{"formula": "single interstitial Zn atom in a-LaAlO₃", "case": "q = +2 e, averaged over the simulation cells", "xc": "DFT (r2SCAN)", "remark": "a learned potential made the glass", "Zn Bader charge, transition-state configuration of migration [e]": 1.23, "total magnetisation at the diffusion saddle point [μB]": 0, "Zn nearest-neighbor distance at the top of the migration barrier [Å]": 1.85, "strain energy of the amorphous host at the migration saddle point [eV]": 4.20}
{"formula": "GaP", "sg": "F4̄3m, No. 216", "case": "substitutional Zn on the Ga sublattice at an anti-phase boundary on (110), with an in-plane translation away from the ideal structure, q = -1", "xc": "r2SCAN (VASP)", "QTAIM charge of Zn in the site adjacent to the fault plane [e]": 0.4, "distance from Zn on the site closest to the fault plane to its nearest P neighbor [Å]": 2.332, "Zn off-site displacement (site nearest the fault plane) [Å]": 0.07, "net atomic charge of Zn from Bader analysis, far from the fault [e]": 0.6, "shortest nearest-neighbour distance d(Zn–P) at a site remote from the fault [Å]": 2.346, "Zn off-site displacement (far from the fault plane) [Å]": 0.00}
{"formula": "bare amorphous InGaZnO4", "case": "surface Zn atom (bonded to 3 O, and to F of the adsorbate; 1.5 Å below the adsorbate-free surface's top heavy atom) beside reacted HF (split into F (on In and Zn) and H (on O)), coverage 0.86 per nm²", "xc": "r2SCAN on r2SCAN+rVV10 geometries", "remark": "one small patch, and a learned potential made the glass; other products may be lower", "Bader atomic charge q(Zn) in the electronic ground state [e]": 1.32, "final-state Bader charge of Zn, including the core-hole charge [e]": 1.92}
{"formula": "wurtzite ZnO", "sg": "P6₃mc, No. 186", "case": "point defect Au_Zn, q = -1", "xc": "DFT (r2SCAN)", "q_Bader(Zn) averaged over 3 atoms 3.4 Å from the defect center [e]": 1.27, "q_Bader(Zn) averaged over 2 atoms 3.5 Å from the defect center [e]": 1.28, "q_Bader(Zn) averaged over 2 atoms 3.8 Å from the defect center [e]": 1.27, "Bader charge of one Zn atom 3.9 Å from the defect center [e]": 1.27}
{"formula": "GaN", "sg": "F4̄3m, No. 216", "case": "Ga-site Zn at the (111) ISF, q = -1", "xc": "DFT (r2SCAN)", "QTAIM charge of Zn in the site adjacent to the fault plane [e]": 1.12, "shortest interatomic distance from Zn at the site adjacent to the fault plane (closest site) [Å]": 2.019, "net atomic charge of Zn from Bader analysis, far from the fault [e]": 1.11, "Zn nearest-neighbour distance far from the fault plane [Å]": 2.016}
{"formula": "single Zn atom on freestanding 1H-WSe₂ monolayer with two adjacent Se column vacancies (four Se atoms missing)", "case": "at its landing site", "xc": "r2SCAN+rVV10", "Bader effective charge of Zn, positive for electron loss [e]": 0.21, "Hirshfeld magnetic moment of Zn [μB]": 0.00, "total magnetic moment [μB]": 0, "shortest Zn–W distance d_min [Å]": 2.56, "shortest Zn–Se distance d_min [Å]": 2.57}
{"formula": "extra zinc atom in CH₂-bridged organosilicate glass (SiCOH) with a CH₂ bridge fraction of 0.25", "case": "q = +2, ensemble mean over amorphous models, lowest-energy site in each", "xc": "DFT (r2SCAN)", "remark": "the glass is a bond-switching model", "Bader effective charge of Zn, positive for electron loss [e]": 1.40, "total magnetic moment [μB]": 0}
{"formula": "bare Rh(111) slab", "case": "Zn atom (in CH3Zn; bonded to C, and to 3 Rh of the surface) of reacted ZnMe2 (split into CH3Zn (on Rh) and CH3 (on Rh)), at a coverage of 1.01/nm²", "xc": "r2SCAN on r2SCAN+rVV10 geometries", "remark": "other products may be lower", "Bader atomic charge q(Zn) in the electronic ground state [e]": 0.58, "final-state Bader charge of Zn, including the core-hole charge [e]": 0.92, "gain in QTAIM electron population of the adsorbate due to the core hole (exaggerates the charge transfer)": 0.71}
{"formula": "one Zn atom inserted into an a-C:H network containing 36% hydrogen", "case": "q = 0, ensemble mean over amorphous models, lowest-energy site in each", "xc": "DFT (r2SCAN)", "remark": "the glass is a bond-switching model", "Bader effective charge of Zn, positive for electron loss [e]": 0.77, "total magnetic moment [μB]": 0}
{"formula": "single interstitial Zn atom in a-ZrO₂", "case": "q = +2 e, averaged over the simulation cells", "xc": "DFT (r2SCAN)", "remark": "a learned potential made the glass", "Bader charge of Zn at the start of migration [e]": 1.33, "M_tot at the migration IS [μB]": 0, "distance between Zn and the closest neighboring atom in the initial configuration for migration [Å]": 1.94, "network deformation energy of the glass in the initial configuration of the diffusion hop [eV]": 2.11}
{"formula": "bixbyite In2O3", "sg": "Ia-3", "case": "Zn on In's site next to interstitial H, charge 0, on the In site with 6 O at 2.13 to 2.23 Å, atom: Zn with 6 O at 2.06 to 2.38 Å, part of the defect", "xc": "DFT (r2SCAN)", "ground-state q_Bader(Zn) [e]": 1.35}
{"formula": "lone zinc adatom on suspended monolayer 1H-MoS₂ with one oxygen dopant replacing an S atom of the upper face", "case": "relaxed adsorption geometry, approach from above", "xc": "r2SCAN+rVV10", "Bader effective charge of Zn, positive for electron loss [e]": 0.23, "Hirshfeld magnetic moment of Zn [μB]": 0.00, "total magnetic moment [μB]": 0, "shortest Zn–O distance d_min [Å]": 2.28}